Calculated properties

transition-state theory on optB88-vdW//r²SCAN+rVV10 run on amorphous HfO₂ surface bearing 6.7 OH groups per nm², reaction Hf(NMe2)4 → HfC8H24N4(H)* (in which the surface's O-H bond parts, with what it took from the surface in brackets; Hf(NMe2)4 = tetrakis(dimethylamido)hafnium) at a full inhibitor layer of butyl(dimethylamino)dimethylsilane (bound by SiMe2(nBu)(NMe2) + H* → SiC6H15* + C2H7N; 2.5 per nm²), supercell area 1.19 nm², p_gas = 10 Pa (remark: not checked against measurements; one patch of a glass that a learned potential made; with estimated vibrations) finished: E_a(from adsorbed state, 250 °C) in the Arrhenius rate law = 1.39 eV, log10 k_fwd (k_fwd in s⁻¹, adsorbed reactant) at 250 °C = -3.5, log10 of the forward turnover frequency in s⁻¹ at 250 °C, neglecting the reverse reaction = -9.2
r²SCAN+rVV10 run on F/TiN(111) (1 ML, adsorbed at the next-layer N sites), reaction Ru(dmbd)(CO)3 → Ru(dmbd)(CO)2* + CO (Ru(dmbd)(CO)3 = tricarbonyl(2,3-dimethylbutadiene)ruthenium), surface cell area 0.93 nm² finished: partial charge of the reacting F atom at the transition state from Bader analysis = -0.81 e, partial charge of the reacting Ru atom at the transition state from Bader analysis = 0.79 e, partial charge of the reacting C atom at the transition state from Bader analysis = 1.18 e
transition-state theory on optB88-vdW//r²SCAN+rVV10 run on clean Cu(111) surface, RuO4 adsorbed on a full inhibitor layer of octylphosphonic acid (bound by OctPO3H2 → PC8H18O3* + ½ H2; 5.4 per nm²), surface cell area 1.48 nm² (remark: not checked against measurements; with estimated vibrations) finished: Arrhenius desorption activation energy of the intact molecule at 250 °C = 0.33 eV, log10 of the rate coefficient for molecular desorption in s⁻¹ at 150 °C = 11.4, log10 of the rate coefficient for molecular desorption in s⁻¹ at 250 °C = 12.2, log10 of the rate coefficient for molecular desorption in s⁻¹ at 350 °C = 12.7
r²SCAN+rVV10 run on clean W(110) surface, reaction WF6 → WF5* + F* at a full inhibitor layer of bis(dimethylamino)dimethylsilane (bound by SiMe2(NMe2)2 → SiC4H12N* + C2H6N*; 1.3 per nm²), less one molecule per cell,, surface cell area 1.48 nm² (remark: not checked against measurements) finished: transition-state energy relative to the separated reactants = -2.43 eV, ΔE‡ (from the adsorbed state) = 0.53 eV, inhibitor-induced shift in transition-state energy (inhibited minus uninhibited surface, each at its best site) = -0.33 eV
r²SCAN+rVV10 run on amorphous MoO₃ with 4.1 OH/nm² (model of the native oxide on Mo), reaction [C4H9O3P]H* + Ru(EtCp)2 → [C4H9O3P]Ru(EtCp)* + EtCpH (Ru(EtCp)2 = bis(ethylcyclopentadienyl)ruthenium) at a full inhibitor layer of butylphosphonic acid (bound by BuPO3H2 + OH* → PC4H10O3* + H2O; 3.4 per nm²), surface cell area 1.46 nm² (remark: not checked against measurements; its electronic state is in doubt; may be too low, as electrons probably enter the slab's coarsely sampled conduction band; one patch of a glass that a learned potential made) finished: transition-state energy relative to the separated reactants = 1.81 eV, ΔE‡ (from the adsorbed state) = 2.57 eV, reaction energy between isolated reactants and isolated products = 2.28 eV
transition-state theory on optB88-vdW//r²SCAN+rVV10 run on bare TiC(100), reaction Ru(dmbd)(CO)3 → Ru(dmbd)(CO)2* + CO* (Ru(dmbd)(CO)3 = tricarbonyl(2,3-dimethylbutadiene)ruthenium), 1.21 nm² cell, gas at 10 Pa (remark: r2SCAN+rVV10 missed its lab check on sticking probabilities; the product can fall back, so it assumes a further step that takes 1 s) finished: log10 of the net turnover frequency in s⁻¹ at 150 °C, neglecting competing reactions = 3.2, log10 of the net turnover frequency in s⁻¹ at 250 °C, neglecting competing reactions = 3.0, log10 of the net turnover frequency in s⁻¹ at 350 °C, neglecting competing reactions = 0.2, log10 of the net turnover frequency in s⁻¹ at 450 °C, neglecting competing reactions = -1.9
ωB97M-V//r²SCAN+rVV10 run on (101) face of α-cristobalite (SiO₂) bearing 4.9 single silanol groups per square nanometer, reaction O-H* + RuCp2 → O-Ru(C5H5)* + CpH (RuCp2 = bis(cyclopentadienyl)ruthenium), surface cell area 1.63 nm² (remark: r2SCAN+rVV10 missed its lab check on barriers) finished: ΔE‡ (from the adsorbed state) = 2.10 eV, transition-state energy relative to the separated reactants = 1.23 eV
transition-state theory on r²SCAN+rVV10 run on clean Ru(0001) surface, reaction Hf(NMe2)4 → C8H23HfN4* + H* (by C-H scission; Hf(NMe2)4 = tetrakis(dimethylamido)hafnium) at a full inhibitor layer of butyltrihydroxysilane (bound by Si(nBu)(OH)3 → SiC4H11O3* + ½ H2; 5.1 per nm²), less one molecule per cell,, supercell area 1.57 nm², p_gas = 10 Pa (remark: not checked against measurements; from a constrained structure, not a true saddle; the final products' energy is unknown; the reference layer relaxed to a lower form; with estimated vibrations) finished: log10 of the net turnover frequency in s⁻¹ at 150 °C, neglecting competing reactions = -24.7, log10 of the net turnover frequency in s⁻¹ at 250 °C, neglecting competing reactions = -21.3, log10 of the net turnover frequency in s⁻¹ at 350 °C, neglecting competing reactions = -18.9